First-principles data

At the r2SCAN's bands fitted to HSE06's (with spin-orbit coupling) level, LiMg2InSb4 (Pc) (temperature: 600, bands: hse06, carriers: holes, doping: 19) shows a HSE06 band gap of the underlying bands, including spin–orbit coupling of 0.79 eV.
At the r2SCAN+U level, GeVO4 (I41md, tetragonal) shows a magnetic moment of 0.00 μB per atom.
At the r²SCAN level, Bi6TeO12 (R-3, rhombohedral) shows a ρ_calc of 8.79 g/cm3, a decomposition energy ΔEd (compound minus competing phases) of 12 meV atom⁻¹ and an E_coh of 3.91 eV atom⁻¹.
At the r²SCAN level, Ti3Si (I-4, tetragonal) shows a maximum on-site magnetic moment of 0.40 Bohr magnetons, a magnetisation μ0M of 0.00 T, an abs(P(EF)) of 0.00 % and an energy of the lowest non-ferromagnetic order relative to the ferromagnetic state of -5.5 meV per magnetic atom.
At the r2SCAN+rVV10 level, LiIn4P3TeS (R3m) shows an E_f of -0.53 eV atom⁻¹.
According to HSE06 with spin-orbit coupling, KBiC2O6 (P21, monoclinic) has a HSE06 lowest direct band gap minus fundamental band gap, both including spin–orbit coupling of 0.06 eV.
According to r²SCAN, Nb2Ti6La5Li3O26 (P2, monoclinic) (remark: without LO-TO splitting) has a top zone-centre optical mode of 902 1/cm.
At the r2SCAN+U level, CaNi2O5 (Pmmn, orthorhombic) shows a bulk modulus K of 100 GPa.
According to r2SCAN+rVV10, Al2Sr5Sb6 (Pbam, orthorhombic) has a bulk modulus K of 40 GPa. Experiment gives Al2Sr5Sb6 (Pnma) a bulk modulus of 37.2 GPa (speed of sound).
At the GGA-PBEsol level, Be2Pt2Mg (P42/mnm, tetragonal) shows a calculated VBM–CBM gap of 0.00 eV.
At the Boltzmann equation in the hybrid HSE06 level, Ti2Bi2O7 (P212121, orthorhombic) shows an off-diagonal share of the phonon thermal conductivity at 300 K calculated with HSE06 of 70 %, a κph anisotropy ratio (max/min, 300 K, HSE06-BTE) of 1.14, a lowest principal lattice thermal conductivity (LTC) at 300 K from an HSE06 phonon BTE calculation of 1.29 W/(m K), a mode-averaged phonon linewidth normalized by frequency at 300 K with the HSE06 hybrid functional of 7.0 % and an average lattice thermal conductivity at 300 K from the Boltzmann transport equation (HSE06) of 1.40 W/(m K).
At the r2SCAN+rVV10 level, Li11NaP4 (P3m1, trigonal) shows a mean atomic volume of 15.3 A^3/atom.
At the r²SCAN level, the (100) surface of ZnSnO2 (P21/c) shows an ionisation energy of 5.62 eV.
According to r²SCAN, NaCl-type SnSe(311) (remark: perhaps lowered by a distortion) has a specific surface energy of 0.18 J/m².
According to r2SCAN+rVV10, MgCdSb4 (F222) has a ρ_calc of 5.57 g/cm3, a decomposition energy ΔEd (compound minus competing phases) of 30 meV atom⁻¹ and an E_coh of 2.51 eV atom⁻¹.
At the r2SCAN+rVV10 level, SnTiCl6(20-25) (R3, rhombohedral) shows a specific surface energy of 0.23 J/m².